Computed values

At the PBEsol level, CuGeSbTe [R3m, no. 160] shows a compression modulus of 58 GPa.